Calculated properties

crystal; symmetry; theory; E_f [eV atom⁻¹]
cubic Ca2 O6 Sb1 Sc1; Fm-3m, no. 225; r2SCAN; -2.89